Computed values

formula; space group; method; remark; ΔE_f [eV atom⁻¹]
GeSnC; I41md; LDA; doubtful: it relaxed to a cell whose proportions differ from the given one's by over 8%; 0.8
RhAgNiAl5; P3m1; LDA; doubtful: it includes the strain energy of another functional's geometry; -0.4